Calculations on interstitial H next to interstitial O in bixbyite In2O3 in Ia-3 (net spin 1 μB at charge 0 and 0 μB at charge -1) with HISS (remark: one charge is never the lowest (negative U); the host also self-traps holes; such values missed their lab check) yield a vertical luminescence energy for valence-band hole capture, initial defect charge -1 of 0.68 eV.
With HSE06, we obtain for S on As's site next to interstitial H in zinc-blende GaAs in F-43m (net spin 0 μB at charge +2 and 1 μB at charge +1, in a metastable form at charge +2) (remark: one charge is never the lowest (negative U); the pair isn't bound at some charges; such energies were too low in their lab check) a vertical PL energy, conduction band electron captured by the defect at q = +2 of 0.22 eV and a vertical photoionisation energy for hole release from charge state +2 of 1.13 eV.
Calculations on the nitrogen-nitrogen pair (N_O–N_O) in baddeleyite-type HfO2 (on the O site with 3 Hf neighbours at a mean 2.08 Å and the O site with 3 Hf neighbours at a mean 2.08 Å, net spin 2 μB at charge +2 and 1 μB at charge +1) with HISS (remark: the spin is unsure; such values missed their lab check) yield a vertical PL energy, conduction band electron captured by the defect at q = +2 of 2.14 eV and a vertical optical transition energy for electron ionization at q = +1 of 4.89 eV.
Calculations on Ca on Sn's site in rutile SnO2 in P42/mnm (net spin 1 μB at charge -1 and 0 μB at charge -2) with HSE06 (remark: such energies were too low in their lab check) yield a vertical PL energy, conduction band electron captured by the defect at q = -1 of 0.43 eV, a vertical optical transition energy for electron ionization at q = -2 of 2.51 eV, a vertical luminescence energy for valence-band hole capture, initial defect charge -2 of 0.35 eV and a vertical photoionisation energy for hole release from charge state -1 of 2.43 eV.
With r2SCAN, we obtain for the vacancy-hafnium pair (V_N–Hf_Si) in β-Si3N4 (on the N site with 3 Si neighbours at a mean 1.73 Å, net spin 1 μB at charge 0 and 0 μB at charge -1) (remark: such energies were too low in their lab check) a vertical PL energy, conduction band electron captured by the defect at q = 0 of 1.86 eV, a vertical optical transition energy for electron ionization at q = -1 of 3.31 eV, a vertical luminescence energy for valence-band hole capture, initial defect charge -1 of 1.68 eV and a vertical photoionisation energy for hole release from charge state 0 of 3.13 eV.
With HSE06, we obtain for N on O's site in anatase TiO2 in I41/amd (net spin 1 μB at charge +2 and 0 μB at charge +1, in a metastable form at charge +2) (remark: one charge is never the lowest (negative U); the host also self-traps holes; such energies were too low in their lab check) a vertical luminescence energy for valence-band hole capture, initial defect charge +1 of 1.14 eV.
With HISS, we obtain for the hydrogen-carbon pair (H_i–C_O) in HfZrO4 in Pc (on the O site with 2 Hf + 1 Zr neighbours at a mean 2.11 Å, net spin 1 μB at charge 0 and 0 μB at charge -1, in a metastable form at charge -1) (remark: one charge is never the lowest (negative U); the host also self-traps holes; such values missed their lab check) a vertical luminescence energy for valence-band hole capture, initial defect charge -1 of 2.27 eV and a vertical photoionisation energy for hole release from charge state 0 of 4.67 eV.
With DD-r2SCAN, we obtain for a nitrogen monovacancy in BN in F-43m (net spin 0 μB at charge +3 and 1 μB at charge +2) (remark: such values missed their lab check) a vertical PL energy, conduction band electron captured by the defect at q = +3 of 4.86 eV and a vertical photoionisation energy for hole release from charge state +3 of 1.82 eV.
With r2SCAN, we obtain for nitrogen on the oxygen site in zircon-type ZrSiO4 (net spin 1 μB at charge +2 and 0 μB at charge +1, in a metastable form at charge +2) (remark: one charge is never the lowest (negative U); the same atoms are lower as another defect; the spin is unsure; such energies were too low in their lab check) a vertical PL energy, conduction band electron captured by the defect at q = +2 of 3.75 eV and a vertical photoionisation energy for hole release from charge state +2 of 1.49 eV.
Calculations on nitrogen on the oxygen site in rutile GeO2 (net spin 0 μB at charge +5 and 1 μB at charge +4, in a metastable form at charge +5) with DD-r2SCAN (remark: it has rearranged away from the named sites; the same atoms are lower as another defect; an unsure charge correction; such values missed their lab check) yield a vertical PL energy, conduction band electron captured by the defect at q = +5 of 2.78 eV and a vertical photoionisation energy for hole release from charge state +5 of 2.22 eV.
With HISS, we obtain for the germanium-carbon pair (Ge_Si–C_Si) in alpha-quartz SiO2 in P3221 (net spin 1 μB at charge +1 and 0 μB at charge 0) (remark: such values missed their lab check) a vertical PL energy, conduction band electron captured by the defect at q = +1 of 4.43 eV and a vertical photoionisation energy for hole release from charge state +1 of 4.55 eV.
Calculations on the vacancy-hafnium pair (V_Ga–Hf_Ga) in monoclinic Ga2O3 (on the Ga site with 4 O neighbours at a mean 1.84 Å and the Ga site with 4 O neighbours at a mean 1.84 Å, net spin 1 μB at charge -1 and 0 μB at charge -2, in a metastable form at charge -1) with HSE06 (remark: it has rearranged away from the named sites; one charge is never the lowest (negative U); such energies were too low in their lab check) yield a vertical PL energy, conduction band electron captured by the defect at q = -1 of 1.37 eV and a vertical optical transition energy for electron ionization at q = -2 of 3.80 eV.
With HISS, we obtain for the vacancy-zinc pair (V_N–Zn_Al) in w-AlN (net spin 1 μB at charge +1 and 0 μB at charge 0) (remark: such values missed their lab check) a vertical PL energy, conduction band electron captured by the defect at q = +1 of 3.33 eV, a vertical optical transition energy for electron ionization at q = 0 of 5.76 eV, a vertical luminescence energy for valence-band hole capture, initial defect charge 0 of 0.86 eV and a vertical photoionisation energy for hole release from charge state +1 of 3.29 eV.
Calculations on iridium on the zirconium site in m-ZrO2 (net spin 1 μB at charge -2 and 0 μB at charge -3) with HISS (remark: one charge is never the lowest (negative U); the host also self-traps holes; such values missed their lab check) yield a vertical luminescence energy for valence-band hole capture, initial defect charge -3 of 3.80 eV and a vertical photoionisation energy for hole release from charge state -2 of 5.86 eV.
Calculations on interstitial O in hexagonal La2O3 in P-3m1 (net spin 1 μB at charge -1 and 0 μB at charge -2) with HISS (remark: one charge is never the lowest (negative U); the host also self-traps holes; such values missed their lab check) yield a vertical luminescence energy for valence-band hole capture, initial defect charge -2 of 0.82 eV and a vertical photoionisation energy for hole release from charge state -1 of 3.61 eV.
With HISS, we obtain for Ir on Si's site in diamond cubic Si in Fd-3m (net spin 0 μB at charge +1 and 1 μB at charge 0) (remark: such values missed their lab check) a vertical PL energy, conduction band electron captured by the defect at q = +1 of 0.54 eV, a vertical optical transition energy for electron ionization at q = 0 of 0.88 eV, a vertical luminescence energy for valence-band hole capture, initial defect charge 0 of 0.54 eV and a vertical photoionisation energy for hole release from charge state +1 of 0.88 eV.